First-principles data

Fm-3m Pd(111) on Cmc21 Y3GaO6(110) was studied in r²SCAN+rVV10, where its d_min (film–substrate) equals 2.14 Å and its interfacial dipole equals 1.69 eV.
Within r²SCAN+rVV10, cubic ruthenium aluminide (100)/cubic tin telluride (100) is found to have a d_min (film–substrate) of 2.58 Å and an interfacial dipole of -0.09 eV.
orthorhombic lithium triborate (100)/cubic carbon (110) was studied in r²SCAN+rVV10, where its d_min (film–substrate) equals 1.46 Å.
Pm-3m LuPd(110) on P41212 SiO2(100) was studied in r²SCAN+rVV10, where its d_min (film–substrate) equals 2.11 Å.
cubic lutetium monosulfide (100)/orthorhombic Bi₂Al₄O₉ (010) was studied in r²SCAN+rVV10, where its d_min (film–substrate) equals 1.94 Å and its interfacial dipole equals -1.20 eV.
cubic ScNi₂ (100)/tetragonal Ba₂ZrO₄ (001) was studied in r²SCAN+rVV10, where its d_min (film–substrate) equals 2.01 Å and its interfacial dipole equals 2.68 eV.
cubic carbon (110)/monoclinic Zn₃Mo₂O₉ (001) was studied in r²SCAN+rVV10, where its d_min (film–substrate) equals 1.30 Å.
Within r²SCAN+rVV10, orthorhombic chromium monoboride (010)/monoclinic Gd₃BiO₃ (100) is found to have a d_min (film–substrate) of 2.05 Å and an interfacial dipole of 1.75 eV.
Within r²SCAN+rVV10, Fm-3m Cu(100) on I41/a SrWO4(001) is found to have a d_min (film–substrate) of 2.14 Å and an interfacial dipole of 1.07 eV.
Within r²SCAN+rVV10, Pm-3m Ti3InN(111) on P-3m1 ZrSe2(0001) is found to have a d_min (film–substrate) of 2.48 Å and an interfacial dipole of -0.66 eV.
hexagonal molybdenum mononitride (11-20)/orthorhombic BiGaO₃ (010) was studied in r²SCAN+rVV10, where its d_min (film–substrate) equals 1.73 Å and its interfacial dipole equals 1.05 eV.
rhombohedral PtCoO₂ (0001)/trigonal hafnium diselenide (0001) was studied in r²SCAN+rVV10, where its d_min (film–substrate) equals 2.34 Å and its interfacial dipole equals 0.13 eV.
Within r²SCAN+rVV10, tetragonal MnIr (110)/cubic copper(I) bromide (110) is found to have a d_min (film–substrate) of 2.52 Å and an interfacial dipole of -0.23 eV.
hexagonal carbon (0001)/trigonal hafnium diselenide (0001) was studied in r²SCAN+rVV10, where its d_min (film–substrate) equals 3.48 Å and its interfacial dipole equals -0.79 eV.
monoclinic Nb₂Se₃ (10-1)/tetragonal barium titanate (110) was studied in r²SCAN+rVV10, where its d_min (film–substrate) equals 2.14 Å and its interfacial dipole equals 0.67 eV.
Within r²SCAN+rVV10, Pm-3m Ni3Si(100) on I-4 ZnAl2Se4(001) is found to have a d_min (film–substrate) of 2.28 Å and an interfacial dipole of 0.25 eV.
Within r²SCAN+rVV10, tetragonal tungsten disilicide (110)/monoclinic PbTi₃O₇ (001) is found to have a d_min (film–substrate) of 1.70 Å and an interfacial dipole of -0.55 eV.
cubic nickel disilicide (111)/hexagonal beryllium oxide (11-20) was studied in r²SCAN+rVV10, where its d_min (film–substrate) equals 1.86 Å and its interfacial dipole equals 1.01 eV.
tantalum nitride (10-10) (P-6m2)/orthorhombic yttrium fluoride (010) was studied in r²SCAN+rVV10, where its d_min (film–substrate) equals 2.61 Å and its interfacial dipole equals 0.18 eV.
Fm-3m Pd(100) on I4/mmm Ba2ZnN2(001) was studied in r²SCAN+rVV10, where its d_min (film–substrate) equals 2.09 Å and its interfacial dipole equals 3.35 eV.
Within r²SCAN+rVV10, cubic triiron silicide (110)/orthorhombic antimony selenide (100) is found to have a d_min (film–substrate) of 2.35 Å and an interfacial dipole of 0.27 eV.
Within r²SCAN+rVV10, cubic NbIr₃ (110)/trigonal SrMg₂As₂ (0001) is found to have a d_min (film–substrate) of 2.48 Å and an interfacial dipole of 1.51 eV.
cubic LaCd (100)/tetragonal copper indium telluride (001) was studied in r²SCAN+rVV10, where its d_min (film–substrate) equals 2.98 Å and its interfacial dipole equals -2.42 eV.
hexagonal holmium (10-10)/orthorhombic magnesium germanium nitride (010) was studied in r²SCAN+rVV10, where its d_min (film–substrate) equals 2.21 Å and its interfacial dipole equals -0.01 eV.